Within PBEsol+D3, Au2Se2SiTe2Zn (C2) (remark: doubtful) is found to have an electron effective mass of 0.37 m₀.

NbNi2Si2 (P4/mbm) was studied in HSE (remark: doubtful: it includes the strain energy of another functional's geometry), where its ΔEf equals -0.52 eV atom⁻¹.

FeCo2PtB2 (Fmm2) was studied in GGA-PBEsol, where its atomic volume equals 9.5 Å^3/atom.

Within r²SCAN0, Ba2Bi2O2S3 (C2/m) (-2.25% biaxial (100) strain at constant perpendicular cell length) is found to have a computed band-gap energy of 3.13 eV.